1. TaO2I in Cmcm: r2SCAN+rVV10 shifted to the HSE06 gap refractive index along the a axis at 589 nm 2.82, index of refraction along b at a wavelength of 589 nm 3.12, refractive index nc at 589 nm 2.85
2. orthorhombic CuTa2O6 in Pmmm: r2SCAN E_coh (SOC) 6.56 eV per atom
3. cubic CuCo4GaS8 in F-43m: r2SCAN conduction-band density-of-states effective mass 4.2 m_0, conduction band effective density of states Nc at 300 K 2.2e+20 per cm³, energy distance from the lowest conduction band to the next 0.00 eV, mh* 4.0 m_0, hole density-of-states effective mass 17 m_0, effective density of states in the valence band at 300 K 1.8e+21 per cm³
4. Ca2LaCBi in P4/mmm: r2SCAN+rVV10 interband part of Im ε(ω) at a photon energy of 3 eV 13, interband part of Im ε(ω) at a photon energy of 5 eV 6.3
5. trigonal BiTeBr in P3m1: r2SCAN+rVV10 average Bi Bader charge 0.99 e, average Te Bader charge -0.40 e, average Br Bader charge -0.59 e
6. hexagonal KZnBe3F9 in P-6c2: r2SCAN ∂Eg/∂p 17.4 meV/GPa, computed change in band gap per unit volumetric strain -0.93 eV, computed V(∂Eg^dir/∂V) -0.92 eV, hydrostatic bulk modulus 53.3 GPa
7. hexagonal YInO3 in P6_3cm: r2SCAN modulus of rigidity 64.4 GPa, elastic modulus (E) 170 GPa, Poisson's coefficient ν 0.32, crystallographic density Dx 5.97 g/cm³, hydrostatic bulk modulus 158 GPa, universal anisotropy index A^U 0.10
8. Tl3Sc2CrSe6 in C2/m: r2SCAN+rVV10 CBM effective mass 2.30 m_0